Simulation summary

NbSeSBr₂ (No. 8) / rev-vdW-DF2 (remark: doubtful: it includes the strain energy of another functional's geometry) / energy relative to the composition-weighted average of NbSe₂Br₂ and NbS₂Br₂ in their C2/m forms: 5.805 meV per atom